Simulation summary

| crystal | space group | system | functional | result |
|---|---|---|---|---|
| Hf3SnC | Cmcm, No. 63 | (130) face | r2SCAN | workfunction 4.03 eV |
| Ni5GaAl2 | I4/mmm | (114) surface, no spin | r2SCAN | specific surface energy 1.84 J/m^2 |